DFT results

compound; space group; system; functional; remark; result
tetragonal Ti3HfC2N2; P4/mmm; neutral N-site vacancy (VN) (next to 2 Hf and 4 Ti), cell size N_atoms = 32; LDA; -; density of states within about 0.4 eV of the Fermi energy 0.309 states/eV per atom
orthorhombic Ni5Co; Cmmm; -; PBEsol; -; "density of states within about 0.4 eV of the Fermi energy 1.339 states/eV per atom; spin polarization near the Fermi level -69.42 %; largest atomic spin magnetic moment 1.766 μB"
tetragonal PdSrSb; I41md; neutral Sr-site vacancy (VSr), cell size N_atoms = 30; LDA; -; density of states within about 0.4 eV of the Fermi energy 0.528 states/eV per atom
tetragonal CuSc4Mg3; P4/mmm; Li-on-Mg substitution (LiMg) (13-fold site), 1-in-12 replacement; r2SCAN+D3(BJ); -; density of states within about 0.4 eV of the Fermi energy 0.910 states/eV per atom
B20 AlPt; P213; -; PBEsol; -; "density of states within about 0.4 eV of the Fermi energy 0.233 states/eV per atom; polycrystalline shear modulus in the Voigt-Reuss-Hill approximation 80.83 GPa; isotropic Young's modulus in the Voigt–Reuss–Hill (VRH) scheme 214.0 GPa; stiffness matrix element C11 318.0 GPa; stiffness matrix element C12 145.0 GPa; stiffness matrix element C44 77.25 GPa"
monoclinic WNb3SeTe7; Cm; As-on-Se substitution (AsSe), 1-in-4 replacement; rVV10; doubtful: the cells may differ in a second way, such as a distortion that only some of them made, so their differences needn't come from the stated change; density of states within about 0.4 eV of the Fermi energy 0.690 states/eV per atom
Mn4AlC2As; P-6m2; -; PBEsol; -; "density of states within about 0.4 eV of the Fermi energy 0.661 states/eV per atom; spin polarization near the Fermi level -12.05 %; largest atomic spin magnetic moment 1.655 μB"
HfZrAl3; C2; -; PBEsol; -; density of states within about 0.4 eV of the Fermi energy 0.545 states/eV per atom